Calculated properties

Q: What does PBEsol give for rhombohedral NbTaLi₂O₆ (space group No. 146) (remark: doubtful: it includes the strain energy of another functional's geometry)?
A: The formation energy is -2.68 eV/atom.

Q: What does MACE-MPA-0 (machine-learned potential) give for ThSi (space group P63/mmc) (started as NiAs type)?
A: The formation energy is -0.32 eV/atom.
As measured, ThSi (Pnma) has a formation enthalpy of -126 kJ/mol, or -0.653 eV/atom (298 K).

Q: What does PBE give for cubic TiNiLa₂O₆ (space group No. 225) (remark: not the ground state; doubtful: it includes the strain energy of another functional's geometry)?
A: The formation energy is -2.77 eV/atom.

Q: What does PBEsol give for monoclinic CdSnSi₂O₆ (space group No. 15)?
A: The formation energy is -2.19 eV/atom.

Q: What does r²SCAN give for cubic ZrHfCaSrO₆ (space group No. 216)?
A: The formation energy is -3.59 eV/atom.

Task: estimate the r²SCAN result for orthorhombic Ga₃InAs₃Sb (space group No. 25) (remark: doubtful: it includes the strain energy of another functional's geometry).
Answer: formation energy -0.34 eV/atom

Q: What does PBE+U give for trigonal MnInRb₂F₆ (space group No. 164)?
A: The formation energy is -2.72 eV/atom.

Task: estimate the r²SCAN result for trigonal GeSi₄C₄Sn (space group No. 156) (remark: doubtful: it includes the strain energy of another functional's geometry).
Answer: formation energy 0.26 eV/atom

Task: estimate the PBEsol result for Zn5Se2Te3 (space group R3m).
Answer: formation energy -0.48 eV/atom

Task: estimate the PBE+U result for monoclinic CrRuO₄ (space group No. 7).
Answer: formation energy -1.78 eV/atom

Task: estimate the SevenNet-0 (machine-learned potential) result for Heusler Co2FeIn (space group Fm-3m).
Answer: formation energy 0.04 eV/atom

Task: estimate the PET-OMat-S (machine-learned potential) result for Co3PdSi4 (space group R3).
Answer: formation energy -0.50 eV/atom

Task: estimate the BLYP result for monoclinic SnIn₃ (space group No. 8).
Answer: formation energy 0.05 eV/atom

Task: estimate the PBEsol result for MnPtAgSn (space group F-43m).
Answer: formation energy -0.10 eV/atom

Q: What does PBE give for trigonal HfMgAg₂Se₄ (space group No. 164) (remark: doubtful: it includes the strain energy of another functional's geometry)?
A: The formation energy is -0.60 eV/atom.

Q: What does PBEsol give for tetragonal VHfO₄ (space group No. 109)?
A: The formation energy is -2.98 eV/atom.

Task: estimate the PBE result for Ir11Ni2Zn4C6 (space group Pmmm).
Answer: formation energy 0.48 eV/atom

Q: What does PBE give for tetragonal Zr₂HfS₆ (space group No. 139) (remark: doubtful: it includes the strain energy of another functional's geometry)?
A: The formation energy is -1.31 eV/atom.

Q: What does PBE give for rhombohedral In₄P₃As (space group No. 166)?
A: The formation energy is -0.02 eV/atom.

Q: What does SevenNet-0 (machine-learned potential) give for cubic NiCu₃ (space group No. 221)?
A: The formation energy is 0.03 eV/atom.

Q: What does vdW-DF give for orthorhombic Sn₂NiPd (space group No. 31)?
A: The formation energy is -0.19 eV/atom.

Task: estimate the WC result for cubic calcium titanate (space group No. 221) (initial space group Cmmm) (remark: doubtful: it includes the strain energy of another functional's geometry).
Answer: formation energy -3.30 eV/atom
In the lab, CaTiO3 (Pnma) shows a formation enthalpy of -1660.6 kJ/mol (298 K).

Task: estimate the MACE-MPA-0 (machine-learned potential) result for Ba3SnHf2O9 (space group P4/mmm).
Answer: formation energy -3.13 eV/atom

Q: What does PET-OMat-S (machine-learned potential) give for rhombohedral Sn₂CuPdNi₄ (space group No. 166)?
A: The formation energy is -0.19 eV/atom.

Q: What does r²SCAN give for monoclinic ZrSSe (space group No. 5)?
A: The formation energy is -1.69 eV/atom.

Task: estimate the PBE result for HfGeSi4N8 (space group Pm) (remark: doubtful: it includes the strain energy of another functional's geometry).
Answer: formation energy -0.89 eV/atom

Task: estimate the r2SCAN+D3(BJ) result for TaPtTe4 (space group P2/m).
Answer: formation energy -0.28 eV/atom

Task: estimate the PBEsol result for orthorhombic AsTaO₄ (space group No. 65).
Answer: formation energy -2.04 eV/atom

Task: estimate the PET-MAD-S 1.6 (machine-learned potential) result for hexagonal LiNa₅Se₆ (space group No. 189).
Answer: formation energy -0.98 eV/atom

Task: estimate the SevenNet-0 (machine-learned potential) result for tetragonal ZnBaNF (space group No. 129).
Answer: formation energy -1.50 eV/atom

Task: estimate the r2SCAN+rVV10 result for trigonal PtZrSe₄ (space group No. 164).
Answer: formation energy -1.01 eV/atom

Task: estimate the r²SCAN result for 2H-SiC (space group P63mc).
Answer: formation energy -0.36 eV/atom
In the lab, SiC (3C, F-43m) shows a formation enthalpy of -66.9 kJ/mol, or -0.347 eV/atom (300 K).